| Formula | Space group | System | Method | Remark | top zone-centre optical mode [cm^-1] |
|---|---|---|---|---|---|
| Ca2TiSnO6 | P4/mmm | - | SevenNet-l3i5+D3(BJ) (machine-learned potential) | without LO-TO splitting | 814 |
| PbSn4Se5 | I4/mmm | - | SevenNet-l3i5 (machine-learned potential) | without LO-TO splitting | 133 |
| ordered MgS0.5Se0.5 | R-3m | - | PBEsol | without LO-TO splitting | 345 |
| ordered Zr0.25Hf0.75O2 | P2/m | lattice fixed to that of ZrTi3O8 | LDA | without LO-TO splitting | 899 |